First-principles data

* tetragonal LuCuCoP₂ (space group I4̄m2, #119), lattice fixed to that of LaCuCoP₂: GGA-PBEsol reflectance R at λ = 589 nm 42.57 %, index of refraction at 589 nm 2.851, imaginary part of the refractive index at 589 nm 2.242, index of refraction at 193 nm 1.940, imaginary part of the refractive index at 193 nm 2.323
* Ni2In-type calcium dihydride, initial symmetry P63/mmc: HSE06+BSE reflectance R at λ = 589 nm 19.33 %, index of refraction at 589 nm 2.569
* trigonal InGa₃NSb₃ (space group P3m1, #156): r²SCAN reflectance R at λ = 589 nm 35.83 %, index of refraction at 589 nm 3.832, imaginary part of the refractive index at 589 nm 0.735, index of refraction at 193 nm 1.118, imaginary part of the refractive index at 193 nm 2.306
* VMo3 (space group Fm-3m), at 2.5 GPa: SG4 reflectance R at λ = 589 nm 61.13 %, index of refraction at 589 nm 3.962, imaginary part of the refractive index at 589 nm 4.019, index of refraction at 193 nm 0.774, imaginary part of the refractive index at 193 nm 3.132
* orthorhombic AgCu₂GaS₄ (space group Pmn2₁, #31), uniaxial [001] strain of -3%: r²SCAN reflectance R at λ = 589 nm 3.719 %, index of refraction at 589 nm 1.266, imaginary part of the refractive index at 589 nm 0.353, index of refraction at 193 nm 2.275, imaginary part of the refractive index at 193 nm 1.360
* YScCu2Te4 (space group P2/m): N12 reflectance R at λ = 589 nm 39.66 %, index of refraction at 589 nm 3.381, imaginary part of the refractive index at 589 nm 1.795, index of refraction at 193 nm 1.630, imaginary part of the refractive index at 193 nm 2.088
* AlB2-type NbB2 (space group P6/mmm), +1.5% shear strain between [11-20] and [0001]: r²SCAN reflectance R at λ = 589 nm 70.34 %, index of refraction at 589 nm 2.175, imaginary part of the refractive index at 589 nm 4.388, index of refraction at 193 nm 2.411, imaginary part of the refractive index at 193 nm 1.977
* tetragonal Au₂CuIn (space group P4/mmm, #123), lattice fixed to that of Ni₂CuIn: GGA-PBEsol reflectance R at λ = 589 nm 79.62 %, index of refraction at 589 nm 0.672, imaginary part of the refractive index at 589 nm 3.224, index of refraction at 193 nm 1.667, imaginary part of the refractive index at 193 nm 1.515